[RPBE ΔSCF on r²SCAN+rVV10 geometries] Ru(0001) with one hcp-bound O atom per four top-layer Ru atoms (2×2 periodicity), Br atom (in Br3Ti; bonded to Ti) of reacted TiBr4 (split into Br3Ti (on O and Ru) and Br (on Ru)), θ = 0.99 nm⁻² (remark: its lab check passed, but had no case like this; other products may be lower): Br 3d5/2 BE (vs. EF, one-point calibration to experiment) = 68.32 eV
[r²SCAN ΔSCF on r²SCAN+rVV10 geometries] bare, unpassivated (-111) surface of the monoclinic polymorph of ZrO₂, Br atom (bonded to O and Zr of the surface) of reacted Br2 (split into Br (on Zr) and Br (on O and Zr)), θ = 0.75 nm⁻² (remark: its lab check passed, but had no case like this; other products may be lower; less sure, as electrons probably drifted into a level that the hole pulls down): EB(Br 3d5/2) (adsorbate-free surface E_vac = 0, calibrated to one experimental line) = 75.74 eV
[PBEsol ΔSCF on r²SCAN+rVV10 geometries] bare monoclinic HfO2(-111), Br atom (bonded to 2 Hf of the surface) of reacted Br2 (split into Br (on Hf) and Br (on O)), coverage 0.76 per nm² (remark: its lab check passed, but had no case like this; other products may be lower): EB(Br 3d5/2) (adsorbate-free surface E_vac = 0, calibrated to one experimental line) = 73.77 eV
[PBEsol ΔSCF on r²SCAN+rVV10 geometries] adsorbate-free (100) surface of Si₀.₅Ge₀.₅ with p(2×2)-ordered tilted dimers, Br atom (bonded to Si of the surface) of reacted HBr (split into Br (on Si) and H (on Ge)), θ = 0.82 nm⁻² (remark: its lab check passed, but had no case like this; one random arrangement of the alloy; other products may be lower): EB(Br 3d5/2) (adsorbate-free surface E_vac = 0, calibrated to one experimental line) = 74.01 eV